r2SCAN+rVV10//rev-vdW-DF2 gives NHN(ads) → NH(ads) + N(ads) on the Ir(211) surface (remark: not checked against measurements) a ΔE_rxn (species adsorbed separately) of -1.25 eV.
rev-vdW-DF2//r2SCAN+rVV10 predicts that the ligand transfer F* + AlCl(CH3)2 → Cl* + AlF(CH3)2, which hands Cl to a top Hf atom (originally bonded to 6 F) on amorphous HfF4 (1.39 nm² cell) (remark: not checked against measurements; one site of one small amorphous model) has a reaction energy ΔE = E(separated products) − E(separated reactants) of -0.03 eV, a reaction energy from the separated reactants to the adsorbed products, before desorption of -1.24 eV and an E_des of the gaseous product of 1.22 eV.
r2SCAN+rVV10//rev-vdW-DF2 gives CH3C(C)CH3(ads) → CH3C(C)CH2(ads) + H(ads) on the Ru(0001) surface (remark: not checked against measurements) a ΔE_rxn (species adsorbed separately) of -0.39 eV.
r2SCAN on r2SCAN+rVV10 geometries predicts that the reaction Al-O + HF → Al-F + H-O of one molecule with one Al-O bond in amorphous HfAl2O5 (at one 1.85 Å bond picked for a low transition state, with the attacked Al bonded to 5 O, and the leaving O to 3 Al at angles of 95° and 125° to the bond) (remark: the same calculation in r2SCAN+rVV10 missed its lab check on reaction energies; a learned potential made the glass; other bonds change too; the search is unsure in glasses with a metal; the molecule falls apart with no barrier; the attacked bond doesn't fully break) has a ΔrE relative to the infinitely separated molecule and glass, negative if exoergic of -0.64 eV.
r2SCAN+rVV10 gives the reaction BH* → B* + H* (decomposition of an adsorbed fragment; the group's H moves to a surface Ge atom that is three or more bonds from its site) bridging neighbouring atoms of two dimers in one row (Ge and Ge) on otherwise clean Si(001)-2×1, with its top layer of Ge (2.36 nm² cell) (remark: not checked against measurements; a state with two lone dangling bonds may have a lower, spin-polarized form; its electronic state is in doubt; the reference surface relaxed to a lower form; the surface rearranged as it relaxed) an energy of reaction of 1.20 eV.
r2SCAN+rVV10//rev-vdW-DF2 predicts that HN(CH3)2(ads) → N(CH3)2(ads) + H(ads) on the Rh(111) surface (remark: not checked against measurements; the slab's lower magnetic state isn't used) has a ΔE_rxn (species adsorbed separately) of 0.03 eV.
rev-vdW-DF2 gives the reaction AlH2* → AlH* + H* on Al-terminated RuAl(100) (remark: this method puts whole depositions too far uphill) a ΔE_rxn (species adsorbed separately) of 0.51 eV.
optB88-vdW//r2SCAN+rVV10 predicts that the reaction [C4H9S]* + Ru(EtCp)2 → EtCp* + [C4H9S]Ru(EtCp)* (Ru(EtCp)2 = bis(ethylcyclopentadienyl)ruthenium) at a full inhibitor layer of butanethiol (bound by BuSH + OH* → C4H9S* + H2O; 3.0 per nm²), less one molecule per cell, on hydroxylated m-ZrO2(-111) slab carrying 4.5 bridging OH per nm² (1.33 nm² periodic slab model) (remark: not checked against measurements; the separated products may be too high) has a net reaction energy with reactants and products at infinite separation of 2.77 eV.